Calculated properties

Formula, System, Theory, Bader charge of the reacting W atom at the transition state [e], Bader charge of the reacting O atom at the transition state [e], Bader charge of the reacting Hf atom at the transition state [e], Bader charge of the reacting N atom at the transition state [e]
bare tungsten(110), "reaction [C3H5O]* + Hf(NMe2)4 → NMe2* + [C3H5O]Hf(NMe2)3 (Hf(NMe2)4 = tetrakis(dimethylamido)hafnium) at a full inhibitor layer of acetone (bound by acetone → C3H5O* + ½ H2; 4.7 per nm²), 1.48 nm² cell", r²SCAN+rVV10, 0.28, -1.29, 2.48, -1.15